[PET-OMat-S (machine-learned potential)] NaSb (P63/mmc), started as NiAs type: enthalpy of formation = 0.15 eV/atom; vs observed: NaSb (P21/c): formation enthalpy -66.2 kJ/mol, or -0.343 eV/atom